We ran PBEsol on a nanosheet of AgGaSSe (remark: doubtful) and found that its WF is 5.6 eV.

When a nanosheet of TiBr3 (+1.5% biaxial strain in its plane) is calculated with PBEsol (remark: doubtful: the k-mesh, or the interpolation on it, may be too coarse), the WF is 4.9 eV.

We ran PBEsol on a nanosheet of WReTe4 and found that its WF is 4.4 eV.

We ran PBE+U on a nanosheet of FeCrO4 (-1.5% uniaxial strain in its plane, at right angles to a shortest lattice vector) (remark: doubtful) and found that its WF is 7.5 eV.

We ran PBEsol on a nanosheet of TiOCl and found that its WF is 5.2 eV.

We ran PW91 on a nanosheet of ZrSnSe4 (-2.4% biaxial strain in its plane) and found that its WF is 5.7 eV.

We ran LDA on a nanosheet of CoSe and found that its WF is 4.4 eV.

We ran PBEsol on a nanosheet of Mn2SbPSe6 (remark: not the ground state; doubtful) and found that its WF is 4.4 eV.